Simulation summary

| formula | space group | case | functional | cell volume per atom [A^3/atom] |
|---|---|---|---|---|
| Mo$_2$W$_5$ | Fmmm, no. 69 | -1.5% isotropic strain within the (001) plane | PET-OMat-S (machine-learned potential) | 16 |